At the r2SCAN with HSE06 band edges level, Er on K's site in K4SnO4 (space group P-1) (site 2i at 0.27 0.01 0.94) (remark: further charges may be stable) shows a number of unpaired spins in the +2 charge state (4f electrons not counted) of 0.00 and a number of unpaired spins in the +1 charge state (4f electrons not counted) of 1. At the r2SCAN with HSE06 band edges level, Dy on K's site in KSi2P3 (space group C2/c) (site 8f at 0.17 0.44 0.43) (remark: further charges may be stable) shows a number of unpaired spins in the +2 charge state (4f electrons not counted) of 0.00 and a number of unpaired spins in the +1 charge state (4f electrons not counted) of 1. According to r2SCAN with HSE06 band edges, dysprosium on the bismuth site (Dy(Bi)) in Bi2Ba2O7 (space group Imma, orthorhombic) (Wyck. 4d, x/a = 0.25, y/b = 0.25, z/c = 0.75) has a number of unpaired spins in the +1 charge state (4f electrons not counted) of 1, a number of unpaired spins in the 0 charge state (4f electrons not counted) of 0.00 and a number of unpaired spins in the -2 charge state (4f electrons not counted) of 0.00. At the r2SCAN with HSE06 band edges level, Tb on Mg's site in Cs4Mg3H10 (space group Cmce) (site 8f at 0 0.12 0.84) shows a number of unpaired spins in the +1 charge state (4f electrons not counted) of 0.00, a number of unpaired spins in the 0 charge state (4f electrons not counted) of 1 and a number of unpaired spins in the -1 charge state (4f electrons not counted) of 2. At the r2SCAN+rVV10 with HSE06 band edges level, Gd on Ag's site in K3Ag3As2 (space group R-3m) shows a number of unpaired spins in the +2 charge state (4f electrons not counted) of 0.00 and a number of unpaired spins in the +1 charge state (4f electrons not counted) of 1. At the r2SCAN with HSE06 band edges level, erbium on the zirconium site (Er(Zr)) in cubic zirconium oxysulfide (remark: further charges may be stable) shows a number of unpaired spins in the 0 charge state (4f electrons not counted) of 1 and a number of unpaired spins in the -1 charge state (4f electrons not counted) of 0.00. At the r2SCAN with HSE06 band edges level, erbium on the strontium site (Er(Sr)) in ZnMgSrF6 (space group P-31c, trigonal) shows a number of unpaired spins in the +1 charge state (4f electrons not counted) of 0.00, a number of unpaired spins in the 0 charge state (4f electrons not counted) of 1 and a number of unpaired spins in the -1 charge state (4f electrons not counted) of 0.00. At the r2SCAN with HSE06 band edges level, Nd vacancy in BaNdGaO4 (space group P212121) shows a number of unpaired spins in the +3 charge state (4f electrons not counted) of 0.00, a number of unpaired spins in the +2 charge state (4f electrons not counted) of 1, a number of unpaired spins in the +1 charge state (4f electrons not counted) of 0.00, a number of unpaired spins in the 0 charge state (4f electrons not counted) of 1, a number of unpaired spins in the -1 charge state (4f electrons not counted) of 0.00 and a number of unpaired spins in the -2 charge state (4f electrons not counted) of 1. According to r2SCAN+rVV10 with HSE06 band edges, erbium on the gold site (Er(Au)) in AuK5P2 (space group P6_3/mmc, hexagonal) has a number of unpaired spins in the +1 charge state (4f electrons not counted) of 1 and a number of unpaired spins in the 0 charge state (4f electrons not counted) of 0.00. According to r2SCAN with HSE06 band edges, holmium on the strontium site (Ho(Sr)) in tristrontium tungstate (space group P2_1/c, monoclinic) (on the 2a site, fractional coordinates 0, 0, 0) (remark: further charges may be stable) has a number of unpaired spins in the +1 charge state (4f electrons not counted) of 0.00 and a number of unpaired spins in the 0 charge state (4f electrons not counted) of 1. At the r2SCAN with HSE06 band edges level, a Mg-for-Sm substitution in β-Mo₂SmRbO₈ shows a number of unpaired spins in the +1 charge state (4f electrons not counted) of 0.00, a number of unpaired spins in the 0 charge state (4f electrons not counted) of 1 and a number of unpaired spins in the -1 charge state (4f electrons not counted) of 0.00. At the r2SCAN+rVV10 with HSE06 band edges level, holmium on the strontium site (Ho(Sr)) in ordered SrSe0.75S0.25 (space group P4/mmm, tetragonal) (on the 1a site, fractional coordinates 0, 0, 0) (remark: further charges may be stable) shows a number of unpaired spins in the +1 charge state (4f electrons not counted) of 0.00 and a number of unpaired spins in the 0 charge state (4f electrons not counted) of 1. According to r2SCAN+rVV10 with HSE06 band edges, antisite erbium on the cesium sublattice (Er(Cs)) in ZnErCsSe3 (space group Cmcm, orthorhombic) has a number of unpaired spins in the +2 charge state (4f electrons not counted) of 0.00, a number of unpaired spins in the 0 charge state (4f electrons not counted) of 0.00, a number of unpaired spins in the -1 charge state (4f electrons not counted) of 1 and a number of unpaired spins in the -2 charge state (4f electrons not counted) of 0.00. At the r2SCAN with HSE06 band edges level, samarium on the molybdenum site (Sm(Mo)) in MoAl2O6 (space group P4_2/mnm, tetragonal) (remark: further charges may be stable) shows a number of unpaired spins in the -2 charge state (4f electrons not counted) of 1 and a number of unpaired spins in the -3 charge state (4f electrons not counted) of 0.00. At the r2SCAN+rVV10 with HSE06 band edges level, praseodymium on the sodium site (Pr(Na)) in Mg2Na14Te9 (space group P-3, trigonal) (on the 6g position, fractional coordinates 0.02, 0.35, 0.09) (remark: further charges may be stable) shows a number of unpaired spins in the +2 charge state (4f electrons not counted) of 0.00, a number of unpaired spins in the +1 charge state (4f electrons not counted) of 1 and a number of unpaired spins in the 0 charge state (4f electrons not counted) of 2. According to r2SCAN+rVV10 with HSE06 band edges, Gd on Li's site in Cs2LiScCl6 (space group R-3m) (remark: further charges may be stable) has a number of unpaired spins in the +2 charge state (4f electrons not counted) of 0.00 and a number of unpaired spins in the +1 charge state (4f electrons not counted) of 1.